DFT results

Task: estimate the DFT (PBEsol) result for the band of the rock of CH3 bonded to C (mixed with the C-C stretch of CH3 bonded to C; the 2nd highest in wavenumber of 3 such; one mode per cell) at the reacting site after the step O-H* + SiMe3(OEt) → O-SiMe2(OEt)* + CH4 on amorphous SiO2 with 4.1 OH per nm² (1.5 nm² cell) (remark: such values missed their lab check in r2SCAN+rVV10; one small patch, and a learned potential made the glass; the product may have lower forms).
Answer: wave number (harmonic) 1080 cm⁻¹